Q: What does r2SCAN meta-GGA give for Mo substituting for Ir in amorphous Ir45Ta55 (mean of the per-site values) (remark: this method missed its lab check; a learned potential made the glass; some hops end in hardly any well; only 2 sites gave a value; sites were chosen for an easy hop of the host's atom)?
A: The vacancy-assisted diffusion activation energy measured from the Ir self-diffusion value (difference of migration barriers, less the binding to the vacancy) is -0.19 eV.

Q: What does ωB97X-D3(BJ) give for gaseous Al(Me-amd)⁺ (doublet, cation of: (N,N'-dimethylacetamidinato)aluminium)?
A: The zero-point energy is 3.624 eV.

Q: What does DD-RSH-CAM give for interstitial Mo in alpha-Ga2O3 (space group R-3c) (remark: a lower state may be missing; less sure for a partly filled d or f shell; an unsure finite-size correction; the host's gap may be too wide; the guest may have taken a host atom's site; this method missed its lab check)?
A: The transition level ε(5+/6+) measured from the VBM is 1.90 eV and the transition level ε(5+/6+) measured down from the CBM is 4.00 eV.

Q: What does B3LYP-D4/C-PCM give for the first transition state in the aqueous cleavage of the Si-N bond of Si(NHSiH3)2(NH2)-NH2 (a cluster model of silicon nitride) by acid hydrolysis with H3O⁺ (3 further explicit waters, etchant at 1 mol/L, associative path; at this point: Si-O forms) (remark: the vibrations don't confirm a saddle)?
A: The Si-N bond distance (bond to the leaving group) is 1.720 Å, the imaginary frequency magnitude is 28 cm⁻¹, the Si-O distance (forming bond) is 2.603 Å and the angle between the incoming and leaving groups at the reaction center is 81 deg.